Formula; Space group; Case; Method; Remark; Result
C; Fd-3m; +2.25% shear strain between [001] and [110]; AIREBO (force field); -; "strain energy 6.694 meV per atom; shearing stress (τ) 16.91 GPa"
Cu2CdTiS4; I-42m; -1.5% uniaxial strain along [100]; PBEsol; -; "strain energy 0.486 meV per atom; stress along the uniaxial loading direction (positive for tension) -0.525 GPa"
BiMoN3; Cmcm; -3% biaxial strain in the (001) plane; WC; -; "strain energy 26.58 meV per atom; mean biaxial stress (tension positive) -10.60 GPa"
chalcopyrite zinc germanium phosphide; -; ε_biax = +3.6% in the (001) plane, all other strains zero; PBEsol; -; "strain energy 25.92 meV per atom; mean biaxial stress (tension positive) 5.794 GPa"
AuAlS2 (gold aluminum sulfide); C2/c; -1.5% equibiaxial strain in (001); PBEsol; -; "strain energy 3.187 meV per atom; mean biaxial stress (tension positive) -1.794 GPa"
HP3-silicon disulfide; -; uniaxial [001] strain of -4.5%, laterally clamped; PET-MAD-S 1.6 (machine-learned potential); -; "strain energy 7.860 meV per atom; stress along the uniaxial loading direction (positive for tension) -2.535 GPa"
Cd4ZnSSe4; Imm2; +3% [100]/[010] shear strain; PBEsol; -; "strain energy 0.777 meV per atom; shearing stress (τ) 0.317 GPa"
trimanganese silicide (Mn3Si); Fm-3m; -1.2% [001] uniaxial strain; r2SCAN; doubtful; "strain energy 1.187 meV per atom; stress along the uniaxial loading direction (positive for tension) -2.995 GPa"